Simulation summary

## δ-MoN (space group P63mc)
r²SCAN results
heat of formation: -0.51 eV atom⁻¹
measured: MoN (phase not stated): formation enthalpy -17 kcal/mol

## orthorhombic Fe2 Ir2 Y1 Zr1 (space group Imm2)
r²SCAN results
heat of formation: -0.58 eV atom⁻¹

## CoSnF7 (space group P-1)
r2SCAN+U+rVV10 results
heat of formation: -2.40 eV atom⁻¹

## monoclinic cobalt monosilicide (space group P2₁/c)
r²SCAN results
heat of formation: -0.45 eV atom⁻¹
measured: CoSi (P213): formation enthalpy -100.4 kJ/mol (298 K)

## RuWO5 (space group P21/c)
r2SCAN+rVV10 results
heat of formation: -1.79 eV atom⁻¹

## orthorhombic In5 Mg3 Ru2 (space group Cmcm)
r²SCAN results
heat of formation: -0.19 eV atom⁻¹

## CuFeHf2O6 (space group Pc)
r2SCAN+U results
heat of formation: -2.80 eV atom⁻¹

## monoclinic Ag3 Si1 Zr1 (space group C2/m)
r²SCAN results
heat of formation: -0.26 eV atom⁻¹

## orthorhombic Ga1 Mn1 (space group Pmma)
r²SCAN results
heat of formation: -0.21 eV atom⁻¹

## Bi2Sb2TeSe5 (space group P21/m)
r2SCAN+rVV10 results
heat of formation: -0.32 eV atom⁻¹

## orthorhombic Ba1 O4 Zn3 (space group Pnma)
r²SCAN results
heat of formation: -1.89 eV atom⁻¹

## trigonal Co2 Hf1 O6 Sn1 (space group P3̄m1)
r2SCAN+U+rVV10 results
heat of formation: -2.03 eV atom⁻¹

## Zr3PtB3 (space group P2/m)
r²SCAN results
heat of formation: -0.95 eV atom⁻¹

## monoclinic O5 Sc2 Zr1 (space group P2₁/c)
r²SCAN results
heat of formation: -3.79 eV atom⁻¹

## LiCr4GaC2 (space group Pmma)
r²SCAN results
heat of formation: 0.01 eV atom⁻¹

## monoclinic Ag3 Hf1 In1 O5 (space group P2/c)
r²SCAN results
heat of formation: -1.64 eV atom⁻¹